First-principles data

diamond cubic silicon [No. 227], $\mathrm{Zn_{Si}}$-$\mathrm{N_{Si}}$ pair, defect charge -1, point group C3v; HSE06 at r2SCAN's lattice; mean distance from N to 3 Si neighbours (for the defect's N, 64-site cell, one k-point): 1.862 Å
4H-silicon carbide [No. 186], $\mathrm{V_{C}}$-$\mathrm{N_{C}}$ pair, polytype 4H, total charge Q = -1, local symmetry Cs; RPBE at r2SCAN's lattice; mean distance from N to 3 Si neighbours (for the defect's N): 1.807 Å